DD-r2SCAN predicts that Ir on Al's site in alpha-Al2O3 (R-3c) (net spin 1 μB at charge -3 and 0 μB at charge -4) (remark: one charge is never the lowest (negative U); an unsure charge correction; one vibration describes it poorly; such values missed their lab check) has a Huang Rhys factor (charge -3, from the geometry of charge -4) of 57, an effective phonon energy (charge -3, along the -3/-4 configuration coordinate) of 32 meV, a Huang Rhys factor (charge -4, from the geometry of charge -3) of 39, an effective phonon energy (charge -4, along the -3/-4 configuration coordinate) of 43 meV and an emission width at 0 K (hole capture at charge -4) of 0.53 eV.
DD-r2SCAN gives the point defect B(Si) in α-quartz silicon dioxide (P3221) (net spin 1 μB at charge 0 and 0 μB at charge -1) (remark: one vibration describes it poorly; such values missed their lab check) a Huang Rhys factor (charge 0, from the geometry of charge -1) of 57, an effective phonon energy (charge 0, along the 0/-1 configuration coordinate) of 28 meV, a Huang Rhys factor (charge -1, from the geometry of charge 0) of 38, an effective phonon energy (charge -1, along the 0/-1 configuration coordinate) of 67 meV and an emission width at 0 K (electron capture at charge 0) of 0.60 eV.
DD-r2SCAN predicts that Te on O's site in beta-Ga2O3 (C2/m) (on the O site with 4 Ga neighbours at a mean 2.01 Å, net spin 0 μB at charge +6 and 1 μB at charge +5, in a metastable form at charge +5) (remark: it has rearranged away from the named sites; the same atoms are lower as another defect; one charge is never the lowest (negative U); an unsure charge correction; one vibration describes it poorly; such values missed their lab check) has a Huang Rhys factor (charge +6, from the geometry of charge +5) of 39, an effective phonon energy (charge +6, along the +6/+5 configuration coordinate) of 51 meV and an effective phonon energy (charge +5, along the +6/+5 configuration coordinate) of 35 meV.
DFT (r2SCAN) gives the point defect H(i) in beta-trisilicon tetranitride (net spin 0 μB at charge +1 and 1 μB at charge 0, in a metastable form at charge +1) (remark: a lower electronic state was found; one charge is never the lowest (negative U); one vibration describes it poorly; such values missed their lab check) a Huang Rhys factor (charge +1, from the geometry of charge 0) of 12, an effective phonon energy (charge +1, along the +1/0 configuration coordinate) of 339 meV and an effective phonon energy (charge 0, along the +1/0 configuration coordinate) of 65 meV.
HISS gives the point defect H(i) in monoclinic zirconium oxide (net spin 1 μB at charge 0 and 0 μB at charge -1, in a metastable form at charge 0) (remark: one charge is never the lowest (negative U); one vibration describes it poorly; such values missed their lab check) a Huang Rhys factor (charge 0, from the geometry of charge -1) of 42, an effective phonon energy (charge 0, along the 0/-1 configuration coordinate) of 39 meV, a Huang Rhys factor (charge -1, from the geometry of charge 0) of 37, an effective phonon energy (charge -1, along the 0/-1 configuration coordinate) of 52 meV and an emission width at 0 K (electron capture at charge 0) of 0.63 eV.
DD-r2SCAN predicts that the point defect Se(O) in monoclinic hafnium dioxide (on the O site with 4 Hf neighbours at a mean 2.20 Å, net spin 0 μB at charge +6 and 1 μB at charge +5, in a metastable form at charge +6) (remark: it has rearranged away from the named sites; a lower electronic state was found; one charge is never the lowest (negative U); an unsure charge correction; one vibration describes it poorly; such values missed their lab check) has a Huang Rhys factor (charge +6, from the geometry of charge +5) of 75, an effective phonon energy (charge +6, along the +6/+5 configuration coordinate) of 23 meV, a Huang Rhys factor (charge +5, from the geometry of charge +6) of 160 and an effective phonon energy (charge +5, along the +6/+5 configuration coordinate) of 19 meV.
DFT (r2SCAN) predicts that the Sb(Si)–Cl(i) complex in elemental silicon (Si) (net spin 1 μB at charge +1 and 0 μB at charge 0, in a metastable form at charge 0) (remark: one charge is never the lowest (negative U); the pair isn't bound at some charges; one vibration describes it poorly; such values missed their lab check) has a Huang Rhys factor (charge +1, from the geometry of charge 0) of 19, an effective phonon energy (charge +1, along the +1/0 configuration coordinate) of 14 meV, an effective phonon energy (charge 0, along the +1/0 configuration coordinate) of 14 meV and an emission width at 0 K (hole capture at charge 0) of 0.07 eV.